Ge-site Ga (next to 1 Ge and 3 Si) in GeSi₄Sn (space group P3m1) (site fraction 1/6) was studied in DFT (r2SCAN), where its substitution energy equals -0.1 eV.
Mg substituting for Sn in Pd2Sn (space group Pnma) (1 in 8) was studied in PET-MAD-S 1.6 (machine-learned potential), where its substitution energy equals -0.4 eV.
Within HSE06+D3(BJ), Te-site Bi (site 1 of 2) in Pt₄S₃Se₃Te₂ (space group P1) (site fraction 1/4) is found to have a substitution energy of 0.4 eV.
Sc-site Sr in AlB2-type B₂Sc (site fraction 1/8) was studied in DFT (LDA) (remark: doubtful: it includes the strain energy of another functional's geometry), where its substitution energy equals 4.8 eV.
Within DFT (r2SCAN), Si-site In in MgNa₄Se₆Si₂ (space group C2) (site fraction 1/4) is found to have a substitution energy of 1.2 eV.
Within hybrid DFT (HSE06), B-site Al in BPt₃ (space group P222₁) (site fraction 1/8) (remark: doubtful: it includes the strain energy of another functional's geometry) is found to have a substitution energy of 0.0 eV.
Cu-site Au in Al₂CoCuNi (space group P3m1) (site fraction 1/6) was studied in SCAN+rVV10 (remark: doubtful: it includes the strain energy of another functional's geometry), where its substitution energy equals -0.6 eV.
Within r²SCAN+rVV10, Rh-site Ag in Ca₂Ge₂NiRh (space group P4̄m2) (site fraction 1/4) (remark: doubtful: it includes the strain energy of another functional's geometry) is found to have a substitution energy of 1.3 eV.
Mg substituting for Bi (site 1 of 2) in Sr2Bi2O5 (space group P21/m) (1 in 8) was studied in DFT-PBEsol, where its substitution energy equals -0.2 eV.
Within DFT (r2SCAN), Sb-site Pb in AgCuSb (space group P4/nmm) (site fraction 1/8) is found to have a substitution energy of 0.2 eV.
Te-site Sb (site 3 of 4) in Cd₅Te₆Zn (space group R3) (site fraction 1/12) was studied in hybrid DFT (HSE06) (remark: doubtful: it includes the strain energy of another functional's geometry), where its substitution energy equals 2.0 eV.
Within DFT (r2SCAN), Pt-site Ni (next to 8 Co, 2 Nb and 2 Ti) in Co₆NbPt₃Ti₂ (space group Pm) (site fraction 1/6) (remark: doubtful: the cells may be in different spin or electronic states, so their differences needn't come from the stated change) is found to have a substitution energy of -0.7 eV.
Within PET-OMat-S+D3(BJ) (machine-learned potential), Zn substituting for Ga in AgGaO2 (space group Pna21) (1 in 8) is found to have a substitution energy of 2.3 eV.
S substituting for Te (site 1 of 2) in Cd5Se3Te2 (space group Cm) (1 in 6) was studied in DFT (r2SCAN), where its substitution energy equals -0.6 eV.
Within PET-OMAD-S (machine-learned potential), W-site Zr (site 1 of 2) in CoRu₅W₂ (space group Amm2) (site fraction 1/8) is found to have a substitution energy of -0.2 eV.
Within DFT (r2SCAN), Cu substituting for Au (site 2 of 2) in Au (space group C2/m) (1 in 27) is found to have a substitution energy of 0.0 eV.